Calculated properties

rutile (TiO2), Re substitutional on Ti, M_tot = 3 μ_B at q = 0, M_tot = 4 μ_B at q = -1 / HSE06 hybrid DFT (remark: the spin is unsure; depends on the cell's size; the host also self-traps holes; such energies were too low in their lab check) / E_em for hole capture at q = -1 (vertical, if radiative) 2.22 eV
wurtzite AlN in P63mc, O interstitial, N↑ − N↓ equivalent to 1 μB at q = -1 and 0 μB at q = -2, higher-lying local minimum at q = -2 / DD-r2SCAN (remark: one charge is never the lowest (negative U); such values missed their lab check) / vertical transition energy for radiative electron capture, initial charge state -1 1.15 eV / vertical photoionization energy for electron emission from charge state -2 4.71 eV / E_em for hole capture at q = -2 (vertical, if radiative) 1.94 eV / vertical absorption energy for exciting a valence band electron to the defect at charge -1 5.50 eV